Mg2Ga (P-62c), (11-22) surface
functional: the study of adsorption in HSE06+D4 (starting from r2SCAN's structures)
adsorption energy of Cl by HSE06+D4: -2.49 eV

(001)-oriented MoLa2N3 surface (Immm)
functional: the study of adsorption in HSE06+D4 (starting from r2SCAN's structures)
adsorption energy of Cl by HSE06+D4: -2.37 eV

(111)-oriented GaMg3 surface (Pm-3m)
functional: the study of adsorption in HSE06+D4 (starting from r2SCAN's structures)
adsorption energy of Cl by HSE06+D4: -2.11 eV

(110)-oriented fcc aluminum surface
functional: the study of adsorption in HSE06+D4 (starting from r2SCAN's structures)
adsorption energy of Cl by HSE06+D4: -1.788 eV

(110)-oriented NiMg6 surface (Cmcm)
functional: the study of adsorption in HSE06+D4 (starting from r2SCAN's structures)
adsorption energy of Cl by HSE06+D4: -2.13 eV
adsorption energy of OH by HSE06+D4: -1.78 eV
adsorption energy of Cl less that of OH by HSE06+D4: -0.352 eV

(112)-oriented Ga4Mg7Sm3 surface (C2/m)
functional: the study of adsorption in HSE06+D4 (starting from r2SCAN's structures)
adsorption energy of Cl by HSE06+D4: -2.65 eV

(110)-oriented Cu2PdTi2 surface (Immm)
functional: the study of adsorption in HSE06+D4 (starting from r2SCAN's structures)
adsorption energy of Cl by HSE06+D4: -2.632 eV

(100)-oriented GaMg3N surface (Pm-3m)
functional: the study of adsorption in HSE06+D4 (starting from r2SCAN's structures)
adsorption energy of Cl by HSE06+D4: -2.39 eV